Tricarbonyl(2,3-dimethylbutadiene)ruthenium adsorbed on hydroxylated m-HfO2(-111) (2.3 terminal OH/nm², 2.3 bridging OH/nm²) (at a gas pressure of 10 Pa, in a 1.31 nm² simulation cell) was studied in transition-state theory on rev-vdW-DF2//r2SCAN+rVV10 (remark: not checked against measurements), where its log10(θ) at adsorption-desorption equilibrium for the intact molecule, 250 °C, reactions ignored equals -8.1. Within transition-state theory on r2SCAN+rVV10, bis(acetylacetonato)dicarbonylruthenium adsorbed on TiN(111) terminated by a full O overlayer where the next N plane would sit, with one H per three O (at a gas pressure of 10 Pa, in a 1.62 nm² simulation cell) (remark: not checked against measurements) is found to have a log10(θ) at adsorption-desorption equilibrium for the intact molecule, 250 °C, reactions ignored of -7.9.